Simulation summary

| compound | case | functional | remark | segregation energy from the same defect in bulk IrAl (negative if bound) [eV] |
|---|---|---|---|---|
| diffusion of the interstitial H along the Σ3 (112)[1-10] symmetric tilt grain boundary in CsCl-type IrAl | - | r2SCAN meta-GGA | not checked against measurements | -1.05 |
| diffusion of the Ir self-interstitial along the coincidence interface of IrAl(110) with Ta-terminated WC-type TaN(0001) | 9:16 surface unit cells, twist angle 5.9°, in-plane strain in TaN of -0.4% and -4.2% | r2SCAN meta-GGA | this method missed its lab check; an idealized interface | -3.89 |